Simulation summary

## NiSi(010) (clean surface, Pnma indexing, b = shortest axis), O atom (bonded to C, and to Si of the surface) of intact adsorbed dicobalt hexacarbonyl tert-butylacetylene, coverage 0.44 per nm²
r²SCAN ΔSCF on r²SCAN+rVV10 geometries results
remark: its lab check passed, but had no case like this; the thin slab distorts; the surface is metastable, as it has a lower form; partly dissociated, with a bond stretched by over 18%; a bond of the surface opens
O 1s core-level binding energy relative to EF (calibrated against one experimental peak): 532.37 eV

## bare wurtzite ZnO(10-10), surface O atom (bonded to 3 Zn, and to Al of the adsorbate; 0.1 Å above the adsorbate-free surface's top heavy atom; O-Zn 2.00 to 2.12 Å, O-adsorbate Al 1.81 Å) beside the adsorbed product of the step AlMe2(OiPr) → AlMe(OiPr)* + Me*, coverage 0.75 per nm²
r²SCAN ΔSCF on r²SCAN+rVV10 geometries results
remark: its lab check passed, but had no case like this; the product may have lower forms
O 1s BE (vs. E_vac of the adsorbate-free surface, one-point calibration to experiment): 535.62 eV
binding energy offset of the oxygen 1s photoemission peak from the substrate's own peak: 0.16 eV
ΔBE_initial(O 1s) vs. substrate peak: -0.14 eV
final-state contribution to the O 1s core-level shift relative to the substrate peak: 0.30 eV